Calculated properties

Within r²SCAN+rVV10, Li₂ZrF₆(10-10) on Ca₄As₂O(103) is found to have a work of separation of 1.02 J/m2, a shortest interatomic distance across the interface of 2.24 Å and an interface dipole of -1.39 eV.
R-3m KNdS2(10-14) on R-3c AlF3(11-20) was studied in r²SCAN+rVV10, where its work of separation equals 0.74 J/m2, its shortest interatomic distance across the interface equals 2.34 Å and its interface dipole equals -2.60 eV.